DFT results

Q: What does PBE give for orthorhombic TiN2S6 (Fdd2, #43)?
A: The E_form is 0.06 eV/atom.

Q: What does PBE give for monoclinic HfSnO4 (P2/c, #13) (-2.4% biaxial strain in the (010) plane)?
A: The longest Hf–X distance (X = first-shell neighbor) is 2.107 Å and the strain perpendicular to the (010) plane is 2.865 %.